DFT results

crystal & case & theory & remark & result \\
\hline
gas-phase reaction cyclo[C(CH(CH3)2)CH2CH2C(CH3)CHCH] → cyclo[C(CH(CH3)2)CHCH2C(CH3)CHCH] + H & - & PBE0-D3(BJ) & not checked against measurements & ΔH$_r$(T = 298 K) 297.3 kJ/mol; ΔS$_{reaction}$ (T = 298 K, P = 1 bar) 117 J/(mol K) \\
gas-phase reaction Al(CH3CH(CH2)CH3)2(EtCp) → Al(EtCp) + CH3CH(CH3)CH2CH2CH(CH3)CH3 & - & r2SCAN+rVV10//PBE0-D3(BJ) & not checked against measurements & ΔH$_r$(T = 298 K) 49.3 kJ/mol \\
gas-phase reaction SiH2Br2 → SiHBr2 + H & - & r2SCAN+rVV10//PBE0-D3(BJ) & not checked against measurements & ΔH$_r$(T = 298 K) 354.0 kJ/mol \\
the gas-phase reaction SiF3(OMe) → SiHF3 + HCHO & - & PBE0-D3(BJ) & not checked against measurements & 298 K reaction enthalpy 204.8 kJ/mol; entropy of reaction, ΔS$_{rxn}$ (T = 298 K, P = 1 bar) 145 J/(mol K) \\
gas-phase reaction SiH3OCH(CH2N(CH3)2)(CH3) → SiHOCH(CH2N(CH3)2)(CH3) + H2 & - & r2SCAN-D4//PBE0-D3(BJ) & not checked against measurements & ΔH$_r$(T = 298 K) 126.1 kJ/mol \\
formation of WF$_5$ and SiH$_3$F from WF$_6$ and SiH$_3$ via gas-phase abstraction & - & PW6B95-D3(BJ)//ωB97X-D3(BJ) & the same calculation in ωB97M-V missed its lab check on transition metals' reaction enthalpies; strong spin-orbit coupling is left out & ΔH$_r$(T = 298 K) -128.6 kJ/mol \\
formation of MoO(OH)$_2$F$_2$ from MoO$_2$F$_2$ and H$_2$O via gas-phase addition & - & PBE0-D3(BJ)//ωB97X-D3(BJ) & not checked against measurements & ΔH$_r$(T = 298 K) -17.2 kJ/mol \\
the gas-phase reaction Al(CH3CH(CH2)CH3)2(dmap) → Al(dmap) + CH3CH(CH3)CH2CH2CH(CH3)CH3 & dmap: 1-dimethylamino-2-propoxide & RPBE//PBE0-D3(BJ) & not checked against measurements & ΔH$_r$(T = 298 K) 85.1 kJ/mol \\
gas-phase reaction HfCp2Cl2 + SiH(NH2)3 → HfHCpCl2 + Si(NH2)3(cyclo[CHCHCHCHCH]) & second reactant: a molecular model of a hydride on nitride; surface modeled: silicon nitride & r2SCAN-D4//ωB97X-D3(BJ) & not checked against measurements & ΔH$_r$(T = 298 K) 141.6 kJ/mol \\
gas-phase reaction In(OMe)3 + NH3 → In(NH2)(OMe)2 + MeOH & - & ωB97M(2)//PBE0-D3(BJ) & not checked against measurements & 298 K reaction enthalpy 10.9 kJ/mol \\
oxidative addition Ni(PF$_3$)$_3$(g) + H$_2$O(g) → NiH(OH)(PF$_3$)$_3$(g) & - & PBE0-D3(BJ)//ωB97X-D3(BJ) & the same calculation in ωB97M-V missed its lab check on transition metals' reaction enthalpies; a species has a lower, rearranged form & ΔH$_r$(T = 298 K) 76.6 kJ/mol \\
gas-phase reaction W(OMe)6 + NH3 → W(NH2)(OMe)5 + MeOH & - & r2SCAN-D4//PBE0-D3(BJ) & not checked against measurements & 298 K reaction enthalpy 52.3 kJ/mol \\
gas-phase ligand exchange Al(CH3CH(CH3)O)(CH3)2 + AlH3 → AlH(CH3CH(CH3)O)(CH3) + AlH2(CH3) & - & PBE0-D3(BJ)//ωB97X-D3(BJ) & not checked against measurements & ΔH$_r$(T = 298 K) -0.2 kJ/mol \\
gas-phase reaction Hf(CH3)2Cp2 + cyclo[CH2SiH2CH2SiH2] → Hf(CH2SiH2CH2SiH2CH3)(CH3)Cp2 & second reactant: a molecular model of a carbosilane ring of two Si; surface modeled: a low-k organosilicate & PBE0-D3(BJ)//ωB97X-D3(BJ) & not checked against measurements & ΔH$_r$(T = 298 K) -108.9 kJ/mol \\
gas-phase reaction BH2OCH(CH2N(CH3)2)(CH3) → CH3CHCHN(CH3)CH3 + BH2OH & - & ωB97M(2)//PBE0-D3(BJ) & not checked against measurements & ΔH$_r$(T = 298 K) 92.7 kJ/mol \\
gas-phase reaction SiH2(NEt2)2 → SiH3(NEt2) + EtN=CHMe & - & ωB97M(2)//PBE0-D3(BJ) & not checked against measurements & 298 K reaction enthalpy 142.1 kJ/mol \\